Computed values

When the (001) surface of Ca4Mg (P-421c) (11.5 Å film) is calculated with HSE06 (remark: doubtful: it includes the strain energy of another functional's geometry), the surface energy is 0.57 J/m².

When the (110) surface of BaCoTaO5 (C2/c) (10.6 Å film) is calculated with HSE03 (remark: doubtful: it includes the strain energy of another functional's geometry), the surface energy is 0.63 J/m².

When the (010) surface of La3Au2Si4 (C2/m) (6.4 Å film) is calculated with optB88-vdW (remark: doubtful: it includes the strain energy of another functional's geometry), the surface energy is 1.36 J/m².

We ran BEEF-vdW on the (100) surface of Zr2AlSi2 (Immm) (7.7 Å film) (remark: doubtful: it includes the strain energy of another functional's geometry) and found that its surface energy is 1.86 J/m².

We ran r2SCAN+rVV10 on the (100) surface of SrRu2GeAs (I4mm) (4.2 Å film) and found that its surface energy is 1.78 J/m².

We ran PBEsol on the (100) surface of RbAgH2Br4 (I222) (9.2 Å film) and found that its surface energy is 0.24 J/m².

We ran r2SCAN on the (001) surface of RbBS3 (P21/c) (8.4 Å film) and found that its surface energy is 0.28 J/m².

When the (11-20) surface of CsCaSbCl6 (P312) (10.5 Å film) is calculated with BLYP (remark: doubtful: it includes the strain energy of another functional's geometry), the surface energy is 0.14 J/m².